crystal	space group	functional	result
AuZn2Sn	P4/mmm, #123	DFT (PBEsol)	ρ_calc 10.16 g cm⁻³; mean NN distance 2.797 angstrom; cell parameter a 3.168 angstrom; lattice constant c 7.268 angstrom; average Sn-site bond length (8 nearest neighbors) 3.089 angstrom
Si3H12AlN	R3m, #160	r²SCAN+rVV10	ρ_calc 1.169 g cm⁻³; mean NN distance 1.528 angstrom; cell parameter a 10.03 angstrom; lattice constant c 6.713 angstrom; average Si-site bond length (3 nearest neighbors) 1.478 angstrom